compound, space group, system, functional, magnetic moment [μB per atom]
TiNi3Al4, I4/mmm, "(100) surface, 9.7 Å film", r²SCAN+rVV10, 0.22
L10 FeNi(110) surface, -, 7.0 Å thin film, LDA, 1.67